Simulation summary

MoO2Cl2 adsorbed on a full inhibitor layer of ethanol (bound by EtOH + OH* → C2H5O* + H2O; 4.1 per nm²), less one molecule per cell, on amorphous TiO2 with 4.1 OH per 100 Å² of surface (at a gas pressure of 10 Pa, in a 1.46 nm² simulation cell) was studied in transition-state theory on optB88-vdW//r2SCAN+rVV10 (remark: not checked against measurements; one patch of a glass that a learned potential made; with estimated vibrations), where its log₁₀ of the equilibrium fractional surface coverage of the undissociated molecule at 400 °C, reactions excluded equals -3.4.
The reaction Si-H + NH3 → Si-NH2 + H2 of one molecule with one Si-H bond in non-crystalline SiC hydrogenated to 42 at.% H (cell formula Si40C44H60) (one site selected as typical, initial bond length 1.49 Å, attacked Si linked to 2 H and 2 C, leaving-group H to 1 Si) was studied in rev-vdW-DF2 on r2SCAN+rVV10 geometries (remark: not checked against measurements; the glass is a bond-switching model), where its reactant complex energy with respect to the isolated molecule and the empty glass equals 0.01 eV.
Within LAK on r2SCAN geometries, an O atom (bonded to 3 In and 1 Zn; 3.45 Å from the defect) at interstitial H (charge -1; as a hydroxyl; nearest metals Zn at 2.3 Å, Zn at 2.6 Å, Zn at 2.6 Å, Zn at 2.6 Å and Zn at 2.7 Å) in amorphous indium-zinc oxide (1:2 In:Zn) (remark: such values missed their lab check; a learned potential made the glass; it may ionize in a larger cell; metals trap two of the electrons, and in HSE06 such forms are almost never as stable as charge +1) is found to have a C_Q(¹⁷O) of 2.24 MHz.
the gas-phase dissociation HfI(NMe2) → HfI + NMe2 was studied in r2SCAN-D4//ωB97X-D3(BJ) (remark: not checked against measurements), where its D_0 equals 4.14 eV.
AlCl2F(ads) → AlClF(ads) + Cl(ads) on IrAl(110) with mixed Al/Ir termination was studied in RPBE//rev-vdW-DF2 (remark: this method puts whole depositions too far uphill), where its surface reaction energy ΔE, each adsorbate in its own cell equals 0.06 eV.
SiF4 on amorphous Al2O3 (7.2 F per nm²) (coverage 0.90 per nm², reacted: split into SiF3 (on Al, F and O) and F (on Al), 1 Si-F bond opened) was studied in rev-vdW-DF2//r2SCAN+rVV10 (remark: not checked against measurements; one small patch, and a learned potential made the glass; the surface is metastable, as it has a lower form; other products may be lower), where its ΔE_ads, reactive, from the gas phase (exothermic < 0) equals -1.20 eV.
Within rev-vdW-DF2, CCHCCH2O adsorbed on Ru(10-11) (remark: this method missed its lab check) is found to have a formation energy E_f with respect to gaseous CH4, H2O and H2 of 3.29 eV.
Within CCSD(T)//ωB97X-D3(BJ), gaseous GeF3(OH) (name: trifluoro(hydroxy)germane) (remark: not checked against measurements) is found to have an IE_v of 13.73 eV, an adiabatic ionisation energy of 12.68 eV, an AEA of 0.89 eV and an anion vertical electron detachment energy (VEDE) of 3.34 eV.
the gas-phase dissociative ionization e⁻ + Ge(OEt)2 → Ge(OEt) + OEt⁺ (rearranged) + 2 e⁻ was studied in r2SCAN-D4//ωB97X-D3(BJ) (remark: not checked against measurements), where its thermochemical threshold at 0 K equals 10.20 eV.
SiHMe3 adsorbed on bare AlN(10-10) (coverage 1.08 per nm², reacted: split into SiC2H7 (on Al and N) and CH3 (on Al), 1 Si-C bond opened) was studied in ωB97M-V//r2SCAN+rVV10 (remark: not checked against measurements; other products may be lower), where its ΔE_ads, reactive, from the gas phase (exothermic < 0) equals -2.89 eV.
An O atom (bonded to 1 In and 2 Ga at 1.83 to 2.16 Å) (the lower in coupling of 2 such) in a-InGaZnO4 (cooling rate 3 K/ps) (quenched, defect-free, sample ID 1) was studied in HSE06 on r2SCAN geometries (remark: such values missed their lab check; a learned potential made the glass), where its C_Q(¹⁷O) equals 4.31 MHz.
Y(SH) → Y + SH (gas phase) was studied in CCSD(T)//ωB97X-D3(BJ) (remark: not checked against measurements; an atom's spin-orbit lowering may be too small), where its D_0 equals 3.94 eV.